DFT results

* 3C-SiC in F-43m, C on Si's site next to interstitial H, 3C polytype, charge 0, spin 1/2, about C3v symmetry, nucleus: C with 3 C at 1.57 Å and 1 H at 1.65 Å, part of the defect and with the most spin: r²SCAN on HSE06 geometries spin density integrated over the atom's Voronoi cell 0.436 electrons
* orthorhombic hafnia in Pca21, substitutional nitrogen on the oxygen site paired with substitutional nitrogen on the oxygen site, charge -1, spin 1/2, on the O site with 3 Hf at a mean 2.10 Å and the O site with 4 Hf at a mean 2.18 Å, about C1 symmetry, nucleus: Hf with 6 O at 2.04 to 2.27 Å and 1 N at 2.17 Å, 2.17 Å from the atom with the most spin: PBEsol on HSE06 geometries (remark: this charge is never the stable one; the electron may be partly the host's own) spin density integrated over the atom's Voronoi cell -0.004 electrons